Computed values

Within DFT (r2SCAN), hexagonal C6CdTe4TlZr12 [P-6] is found to have an E_form of -0.92 eV per atom.
Na3CuNb2Sb2O12 [P-1] was studied in DFT (r2SCAN), where its E_form equals -2.10 eV per atom.
monoclinic titanium sulfide (Ti5S8) [C2/m] was studied in DFT (r2SCAN), where its E_form equals -1.61 eV per atom.
Within DFT (r2SCAN), trigonal B6LiN4 [P-3m1] is found to have an E_form of -0.88 eV per atom.
Within r²SCAN+rVV10, triclinic Ba3Cl2Ga5KSe10 [P1] is found to have an E_form of -1.49 eV per atom.
Within DFT (r2SCAN), trigonal K2O7Pb2Si2 [P-3m1] is found to have an E_form of -2.33 eV per atom.
Within r²SCAN+rVV10, Sr12Ca4BiAs3Te10 [Pm] is found to have an E_form of -1.79 eV per atom.
W2Sn [P4/nmm] was studied in DFT (r2SCAN), where its E_form equals 0.32 eV per atom.